1. amorphous InGaZnO4 of low density (4.75 g/cm³), O atom (bonded to 1 In and 2 Ga; 3.91 Å from the defect) at an O vacancy holding one H (charge +1; as H on metal; the missing O was bonded to 2 In and 1 Ga; nearest metals Ga at 1.7 Å, In at 2.1 Å, Zn at 3.3 Å, In at 3.4 Å and In at 3.6 Å): LAK on r2SCAN geometries (remark: such values missed their lab check; a learned potential made the glass; includes a lasting rearrangement of the glass) oxygen-17 quadrupolar coupling C_Q 3.63 MHz
2. gaseous butylamine (BuNH2), C atom (bonded to 3 H and C), gas phase, single molecule: r2SCAN ΔSCF on r2SCAN+rVV10 geometries C 1s binding energy (referenced to the vacuum level, calibrated to one measured line) 290.55 eV, C 1s core-level shift with respect to C bound to 4 H atoms in gaseous CH4 -0.29 eV, C 1s XPS shift due to initial-state effects, relative to C with 4 bonded H neighbors in CH4 vapor 0.25 eV, screening term in ΔE_B(C 1s) relative to C bound to 4 H in CH4(g) -0.54 eV
3. the aqueous cleavage of the Si-Ge bond of SiHF2-GeH3 (a cluster model of SiGe) by F⁻, 3 further explicit waters, etchant at 1 mol/L, associative path: r2SCAN-D4/SMD//B3LYP-D4 (remark: this method missed its lab check; ωB97M-V's barriers for Ge and SiGe are far above those from measured etch rates) Gibbs energy of activation at 25 °C taken as the largest increase from the reactants or any preceding minimum 40.6 kJ mol⁻¹, log10 of the reaction rate per bond in 1/s from the Eyring equation at 25 °C with 1 M etchant 5.7
4. gaseous Ni(NMe2)2, name: bis(dimethylamido)nickel: ωB97X-D3(BJ) (remark: a ground state's spin is unsure) nickel–nitrogen distance (centre to ligand) 1.791 Å, angle between two Ni–N bonds 180 °
5. aqueous [Ni(CHO2)(H2O)5]⁺ ion, octahedral, triplet, ligand bound by 1 carboxyl O; ligand, in any protonation state: formate: ωB97M-V/SMD//B3LYP-D4 with 12 explicit outer waters total intrinsic atomic orbital (IAO) charge on the outer waters 0.39 e
6. H2* → 2 H* on Mo(110): harmonic transition-state theory on RPBE//rev-vdW-DF2 (remark: it probably has a faster way to split) lg(k_fwd/s⁻¹) at 200 °C 12.9, lg(k_fwd/s⁻¹) at 300 °C 12.9, lg(k_fwd/s⁻¹) at 400 °C 12.9, log10 of the reverse rate constant in s⁻¹ at 300 °C, per site at unit coverages 5.2, common logarithm of the reaction probability per molecule striking the surface from the gas at 300 °C -0.3
7. PtF adspecies on the Si-terminated (011) surface of PtSi (cell axes b < a < c): rev-vdW-DF2 (remark: some starts fell apart, so it may be short-lived) q_Bader(ads) -0.98 e, work-function difference between the surface with and without the adsorbate, one adsorbate per 1.58 nm² 0.60 eV, highest harmonic vibrational frequency of the adsorbate 548 cm^-1
8. hydroxylated monoclinic ZrO2(-111), with 4.5 bridging OH per nm², reaction O-H* + WF6 → O-WF5* + HF (first ligand exchange), 1.33 nm² cell: r2SCAN+rVV10 pre-reaction HOMO level of the slab relative to E_vac -6.52 eV, vacuum-aligned lowest empty level of the slab before the surface reaction -2.10 eV
9. monoclinic gallia, Au replacing Ga, octahedrally coordinated Ga site, q = +2, without phonon-carrier scattering, orientation-averaged: r2SCAN + T-matrix and Boltzmann transport (remark: this method missed its lab check on dopants that give free carriers; the defect's scattering is probably a little low) phononic thermal conductivity at 300 K with 1 × 10¹⁷ defects per cubic centimeter 18.7 W/m·K, lattice thermal conductivity at 300 K for a defect concentration of 1 × 10¹⁸ cm⁻³ 18.7 W/m·K, κ_L at 300 K with 1 × 10¹⁹ defects/cm³ 18.3 W/m·K, κ_latt(300 K) at a defect concentration of 1×10²⁰ cm⁻³ 15.7 W/m·K, κ_ph (T = 300 K, n_def = 1 × 10²¹ cm⁻³) 8.55 W/m·K
10. Cl substituting for Co at the coincidence interface of Si-terminated CoSi2(111) with β-Si3N4(0001), area per solute 0.49 nm², supercell with 4:1 surface cells, rotation angle 0°, in-plane strains in Si3N4 of -1.2% and -1.2%: DFT (PBEsol) (remark: the same calculation in r2SCAN missed its lab check; an idealized interface, with no sites tried inside the Si3N4; the fracture surfaces are metastable; includes a transfer of charge that parted faces wouldn't have) Rice-Wang ΔW_sep per solute, solute retained on the cleaved Si3N4 surface (< 0 embrittling) -1.66 eV
11. amorphous In-Ga-Zn oxide (In:Ga:Zn = 1:3:2), Ga atom (bonded to 5 O at 1.86 to 2.09 Å), defect-free, quenched sample 5: r2SCAN with semicore states (remark: such values missed their lab check; a learned potential made the glass) quadrupole interaction constant C_Q of the ⁷¹Ga nucleus 14.6 MHz
12. gas-phase dissociation SiI(OMe)⁻ → SiI⁻ + OCH3: ωB97M-V//ωB97X-D3(BJ) (remark: not checked against measurements) energy change on dissociation at 0 K 4.02 eV
13. substitutional gadolinium at the Zr site in the 180° polarization domain wall lying on (010) in Pca2_1 ZrO2, defect of charge -1 at (0, 0, 0) in paraelectric parent coordinates, one per 54 Å² of Pbca-like wall, tetragonal pattern inverted, polar layers unshifted, oxygen traversing the cation plane as the wall advances: HSE06 on r2SCAN+rVV10 geometries (remark: not checked against measurements) domain-wall propagation barrier in the absence of the defect, at equal wall area 0.768 eV
14. gaseous Zr(MeCp)2⁻, quartet, anion of: bis(methylcyclopentadienyl)zirconium: r2SCAN-D4//ωB97X-D3(BJ) E_elec(S = 1/2) − E_elec(S = 3/2) 0.37 eV
15. Ga-substituted SiGe (F-43m, 3.7% Ga occupancy on the Ge site, 8.7×10²⁰ cm⁻³), ordered alloy supercell, periodic charge-neutral doping, pristine r2SCAN lattice constants, SOC not included: HSE06 on r2SCAN geometries (remark: this method missed its lab check) m*_opt (holes) 0.325 m0, unscreened plasma energy ħω_p 1.92 eV
16. a free-standing (111) film of 5 cation layers cut from monoclinic (P21/c) Hf0.5Zr0.5O2, Hf and Zr in alternate planes, with 1 HCl taken up on each face per 49 Å² cell: r2SCAN+rVV10 (remark: not checked against measurements; sensitive to the arrangement of H) Δd_1,2/d_bulk (cation layers counted from the higher-vacuum-level face) 0.4 %, Δd_2,3/d_bulk (cation layers counted from the higher-vacuum-level face) 0.3 %, Δd_3,4/d_bulk (cation layers counted from the higher-vacuum-level face) 0.4 %, Δd_4,5/d_bulk (cation layers counted from the higher-vacuum-level face) 0.2 %
17. one Ti atom on free-standing monolayer 1H-MoS2 with two S vacancies, one in each face and as close as they can be, at 4% biaxial tension, where it lands: r2SCAN+rVV10 (remark: this method missed its lab check) absolute out-of-plane displacement from the sheet mid-plane 1.65 Å
18. Mo/Ru(0001) (single adatom): transition-state theory on r2SCAN+rVV10 (remark: this method missed its lab check on barriers) site-to-site jump frequency per path along the easiest direction at 25 °C 210 s⁻¹, site-to-site jump frequency per path along the easiest direction at 100 °C 23000 s⁻¹, site-to-site jump frequency per path along the easiest direction at 250 °C 4.9e+06 s⁻¹, site-to-site jump frequency per path along the easiest direction at 400 °C 9.5e+07 s⁻¹
19. dissociative ionization of gaseous CH2FCH2 by electron impact to give CH2F + CH2⁺ + 2 e⁻, parent molecule: 2-fluoroethyl radical: PBE0-D3(BJ)//ωB97X-D3(BJ) (remark: not checked against measurements) thermochemical threshold at 0 K 14.73 eV
20. w-aluminium nitride, P replacing N, uncharged: hybrid DFT (HSE06) smallest eigenvalue of the on-site force-constant matrix of P 22.4 eV/Å², intermediate principal value of the onsite force-constant tensor Φ_ii of the phosphorus atom 23.4 eV/Å², on-site IFC of P (stiffest axis) 23.4 eV/Å²
21. breaking of the Si-Ge bond in a cluster model of SiGe, SiH2(GeH3)-GeH3, on reaction with H3PO4 in the aqueous phase, with 3 extra explicit water molecules and 1 M etchant, via a direct route with no adduct, other than the lowest route identified: ωB97M-V/SMD//B3LYP-D4 (remark: this method missed its lab check; ωB97M-V's barriers for Ge and SiGe are far above those from measured etch rates) Gibbs energy of activation at 25 °C taken as the largest increase from the reactants or any preceding minimum 116.4 kJ mol⁻¹
22. alpha-Al2O3 [R-3c], Ge on Al's site next to interstitial H, charge -1, spin 1/2, about C3 symmetry, nucleus: H with 1 Ge at 1.48 Å and 1 Al at 1.84 Å, part of the defect, 1.48 Å from the atom with the most spin: hybrid DFT (HSE06) smallest-magnitude principal value of the ¹H hyperfine tensor 136 MHz, middle principal ¹H HFC value by magnitude 136 MHz, ¹H A-tensor principal component of greatest magnitude 144 MHz
23. Si(100)-(2×1), with one H on each dimer atom, etch step (*Si)SiH3 + *Si-H → *Si-*Si + SiH4(g), where the two that stay were already bonded before the step (SiH4 leaving, with a neighbour's H; once the site has reacted with 2 H2), 1.18 nm² cell: HSE06-D3(BJ)//r2SCAN+rVV10 (remark: r2SCAN+rVV10 missed its lab check on desorption) net reaction energy after product desorption 1.96 eV
24. gas-phase reaction LaCp2(NMe2) → LaCp2 + NMe2: a collision-limit estimate on CCSD(T)//PBE0-D3(BJ) (remark: not checked against measurements; a large T1 diagnostic) upper limit of log10 k∞ (k∞ in s⁻¹) at 200 °C -19.5, upper limit of log10 k∞ (k∞ in s⁻¹) at 300 °C -12.8, upper limit of log10 k∞ (k∞ in s⁻¹) at 400 °C -8.1
25. CoSi2 [Fm-3m], free-standing 0.6 nm diameter [100] nanowire, 12 atoms per repeat, as Co4Si8, 300 K, current along the wire: RPBE on rescaled r2SCAN geometries (remark: not checked against measurements; partly reconstructed from the ideal cut) conductance in the ballistic limit 1.15 G₀, ballistic conductance normalised to cross-sectional area 0.307 ×10¹⁵ S/m², per-area ballistic conductance ratio (G/A)/(G/A)_bulk 0.390, σ/σ_bulk (same constant τ) 0.110, G↑/(G↑ + G↓) in the ballistic limit (↑ = majority spin) 44 %
26. thermal ALD of Ni2Si on Ni-terminated δ-Ni2Si(100) (axes b < a < c) from Ni(EtCp)2, then SiH3CH3, doses: 10 Pa for 2 s then 100 Pa for 10 s, with 5 s purges: a mean-field microkinetic model on rev-vdW-DF2 (worse than guessing on published processes) (remark: this model missed its lab check; growth from the precursor alone may be false; the model has no sink for the precursor's carbon, so any that stays limits growth; saturation is unsure, as dense layers rebuild the surface; no growth of Ni2Si, with solid C favoured; that may be false, as this functional puts deposition too far uphill; not yet steady) net Ni loading per cycle at T = 100 °C 0.00 atoms/nm², net Si loading per cycle at T = 100 °C 0.0073 atoms/nm², net Ni loading per cycle at T = 200 °C 0.026 atoms/nm², net Si loading per cycle at T = 200 °C 0.052 atoms/nm²
27. SiCl2 adsorbed on Si-terminated TaSi2(10-12): rev-vdW-DF2 (remark: this method missed its lab check on binding energies) harmonic ΔG_ads at 200 °C, 10 Pa -0.71 eV, harmonic ΔG_ads at 300 °C, 10 Pa -0.46 eV, harmonic ΔG_ads at 400 °C, 10 Pa -0.21 eV
28. the gas-phase dissociative electron attachment e⁻ + Ni(O2CH) → Ni⁻ + O2CH: CCSD(T)//ωB97X-D3(BJ) (remark: not checked against measurements) thermochemical threshold at 0 K 3.23 eV
29. cubic BAs [F-43m], interstitial Ta, charge +1, no free-carrier scattering, 1e20 defects/cm³, 300 K, relaxation-time approximation: HSE06 (partly with r2SCAN force constants) + T-matrix and Boltzmann transport (remark: the same calculation in r2SCAN missed its lab check on dopants that give free carriers; from a small supercell, whose images affect the defect strongly) phonon frequency at 50% cumulative lattice thermal conductivity 1.1 THz, mean free path below which phonons carry 50% of the heat 1300 nm
30. MFM capacitor of tetragonal (P4mm) PbTiO3 (001) with its Ni-terminated NiAl(001) top and bottom electrodes shorted, monodomain ferroelectric of 17 cation planes with PbO terminations, CsCl-type NiAl epitaxially strained to it, atomically sharp interfaces: RPBE on r2SCAN+rVV10 geometries (remark: not checked against measurements) electric field across the film thickness (negative when opposing the polarisation) -2.0 MV/cm
31. NaCl-type scandium monobismuthide: RPBE + Boltzmann transport with electron-phonon scattering (remark: the same calculation in r2SCAN missed its lab check; without dispersion, so weakly bound layers or chains may lie too far apart) intrinsic (phonon-limited) resistivity ρ at 295 K 21.9 μΩ·cm, phonon-limited electron mean free path at 295 K, calculated as ρλ divided by the phonon-limited resistivity 21.5 nm
32. nitrogen-on-oxygen substitutional defect in amorphous indium-gallium-zinc oxide (In:Ga:Zn molar ratio of 10:1:1), O site originally coordinated by Ga (1.87 Å) and two In (2.19 and 2.31 Å): DFT (r2SCAN) (remark: a learned potential made the glass; not checked against measurements, and a related check on crystals missed; one site in one model; in a larger cell the conduction band may take its electrons) O vacancy filling energy relative to ½N2 (q = 0 empty, q = -1 filled, E_F at the CBM, negative if exothermic) 0.46 eV, O vacancy filling energy relative to ½N2 (q = +2 empty, q = -1 filled, E_F at the CBM, negative if exothermic) 1.51 eV